DFT results

Calculations on the reaction Si-H* + HfCl4 → Si-HfCl3* + HCl (ligand exchange on a hydrogen-ended surface) on Si(111), with one H on each top Si atom (1.15 nm² cell) with RPBE//r2SCAN+rVV10 (remark: not checked against measurements) yield an adsorption energy before reaction (negative if bound) of 0.30 eV, a reaction energy (from the separated reactants to the separated products) of 1.92 eV, a reaction energy (from the separated reactants to the adsorbed products, before desorption) of 2.27 eV and a desorption energy of the gaseous product of -0.35 eV. With r2SCAN+rVV10, we obtain for the reaction GeH2(g) + H* → GeH3* (insertion in a surface bond) at a surface Ge atom next to Ge on H-covered Si(001)-2×1 (2.36 nm² cell) (remark: not checked against measurements) an adsorption energy before reaction (negative if bound) of -1.08 eV and a reaction energy (from the separated reactants to the product) of -2.39 eV. With RPBE//r2SCAN+rVV10, we obtain for the reaction SiH3CH3(g) → SiH3* + CH3* (dissociative adsorption) at two bonded surface atoms (bare Ge and bare Ge) on H/Ge(110) surface, H-covered everywhere but the reaction site (1.36 nm² surface cell) (remark: not checked against measurements) an adsorption energy before reaction (negative if bound) of 0.18 eV and a reaction energy (from the separated reactants to the product) of -0.47 eV. Calculations on the reaction O-H* + MoOCl4 → O-MoOCl3* + HCl (first ligand exchange) on α-cristobalite SiO2(101) with 4.9 single silanols per nm² (1.63 nm² cell) with r2SCAN+rVV10 (remark: not checked against measurements) yield an adsorption energy before reaction (negative if bound) of -0.94 eV, a reaction energy (from the separated reactants to the separated products) of -0.07 eV, a reaction energy (from the separated reactants to the separated products, at the best site found) of -0.33 eV, a reaction energy (from the separated reactants to the adsorbed products, before desorption) of -0.79 eV and a desorption energy of the gaseous product of 0.72 eV. Calculations on the etch step (*N)HfF3 + H2O(g) → *NH + HfF3(OH)(g) (H2O breaking the last Hf-N back bond; once the site has reacted with 2 HF; Hf in place of the reacting Si atom; the site also has a dative bond to *NH2) on NH₂/NH-terminated β-Si₃N₄(0001) (6.0 NH₂/nm², 6.0 NH/nm²) (1.50 nm² surface cell) with RPBE//r2SCAN+rVV10 (remark: not checked against measurements) yield an adsorption energy before reaction (negative if bound) of -0.01 eV, a reaction energy (from the separated reactants to the separated products) of 0.01 eV, a reaction energy (from the separated reactants to the adsorbed products, before desorption) of -0.31 eV and a desorption energy of the gaseous product of 0.32 eV. Calculations on the reaction O-H* + InCp → O-In* + CpH (first ligand exchange) on hydroxylated β-Ga2O3(010), with 5.8 terminal OH and 5.8 bridging OH per nm² (1.37 nm² cell) with ωB97M-V//r2SCAN+rVV10 (remark: not checked against measurements) yield an adsorption energy before reaction (negative if bound) of -0.75 eV, a reaction energy (from the separated reactants to the separated products) of -0.53 eV, a reaction energy (from the separated reactants to the separated products, at the best site found) of -0.64 eV, a reaction energy (from the separated reactants to the adsorbed products, before desorption) of -0.98 eV and a desorption energy of the gaseous product of 0.45 eV. Calculations on the reaction Si2H6(g) → SiH3* + SiH3* (dissociative adsorption; SiH3 goes to the Ge atom and SiH3 to the Sn atom) at the two atoms of one dimer (bare Ge and bare Sn) on Ge(001)-(2×1) with all other surface sites capped by H (2.56 nm² surface cell) with r2SCAN+rVV10 (remark: not checked against measurements) yield an adsorption energy before reaction (negative if bound) of -0.46 eV and a reaction energy (from the separated reactants to the product) of -1.80 eV. With rev-vdW-DF2//r2SCAN+rVV10, we obtain for the ligand transfer O* + SOCl2 → O-SOCl* + Cl*, which hands Cl to a top Hf atom (originally bonded to 6 O) on clean m-HfO₂(-111) (1.31 nm² surface cell) (remark: not checked against measurements) an adsorption energy before reaction (negative if bound) of -1.03 eV. Calculations on the etch step *Ir + *OH + HBr(g) → *Ir-Br + H2O(g) (HBr turning OH into H2O; once the site has reacted with 1 HBr) on Ir(111), with a quarter layer of O in fcc hollows (2×2) (1.02 nm² surface cell) with r2SCAN+rVV10 (remark: not checked against measurements; the reference surface relaxed to a lower form) yield an adsorption energy before reaction (negative if bound) of -0.87 eV, a reaction energy (from the separated reactants to the separated products) of -1.58 eV, a reaction energy (from the separated reactants to the adsorbed products, before desorption) of -2.27 eV and a desorption energy of the gaseous product of 0.68 eV. Calculations on the reaction NH3(g) → NH2* + H* (dissociative adsorption; NH2 goes to the Si atom and H to the C atom) at an atom of a step's edge and the lower terrace's nearest (bare Si and bare C) on otherwise H-covered 4H-SiC(000-1) with bilayer steps (2.62 nm² cell) with RPBE//r2SCAN+rVV10 (remark: not checked against measurements) yield an adsorption energy before reaction (negative if bound) of -0.03 eV and a reaction energy (from the separated reactants to the product) of -3.23 eV. With r2SCAN+rVV10, we obtain for the etch step Cl2(g) → 2 Cl (each on 1 Ir) (Cl2 breaking its Cl-Cl bond) on clean IrO₂(110) (1.20 nm² surface cell) (remark: not checked against measurements) an adsorption energy before reaction (negative if bound) of -1.61 eV and a reaction energy (from the separated reactants to the product) of -4.19 eV. Calculations on the etch step CF4(g) → CF3 (on 1 O) + F (on 1 Zr) (CF4 breaking its C-F bond) on clean m-ZrO₂(-111) (1.33 nm² surface cell) with HSE06-D3(BJ)//r2SCAN+rVV10 (remark: not checked against measurements) yield an adsorption energy before reaction (negative if bound) of -0.28 eV and a reaction energy (from the separated reactants to the product) of -2.07 eV. Calculations on the etch step *TiF2 + HF(g) → *TiF2-F + H (on 1 F) (HF splitting its H-F bond) on fluorinated anatase TiO2(101), with 5.2 terminal F and 5.2 bridging F per nm² (1.16 nm² surface cell) with r2SCAN+rVV10 (remark: not checked against measurements) yield an adsorption energy before reaction (negative if bound) of -0.26 eV and an energy of the same dissociation (from the separated reactants to its lowest product found, which may be bonded otherwise than in the equation) of 0.40 eV.